Calculated properties

RbGeBrF2 (P21/m) / r²SCAN+rVV10 / per-atom electron population of the occupied Rb(4p) states 6.0 / centre of gravity of the occupied Rb 4p states with respect to the top of the valence band -9.06 eV / per-atom electron population of the occupied Ge(4s) states 1.6 / centre of gravity of the occupied Ge 4s states with respect to the top of the valence band -4.53 eV / per-atom electron population of the occupied Ge(4p) states 1.2 / centre of gravity of the occupied Ge 4p states with respect to the top of the valence band -2.89 eV
Na2YF6 (P-62m) / r²SCAN / per-atom electron population of the occupied Y(4d) states 0.9 / occupied Y 4d band center relative to the Fermi level -2.34 eV / per-atom electron population of the occupied F(2p) states 5.6 / occupied F 2p band center relative to the Fermi level -1.44 eV
Tb (R-3m) / r²SCAN / per-atom electron population of the occupied Tb(5d) states 2.1 / occupied Tb 5d band center relative to the Fermi level -1.04 eV
LaMgPt2Ge2 (P-3m1) / r²SCAN / per-atom electron population of the occupied La(5d) states 2.1 / occupied La 5d band center relative to the Fermi level -2.58 eV / per-atom electron population of the occupied La(4f) states 0.2 / occupied La 4f band center relative to the Fermi level -1.85 eV / per-atom electron population of the occupied Pt(5d) states 9.1 / occupied Pt 5d band center relative to the Fermi level -3.63 eV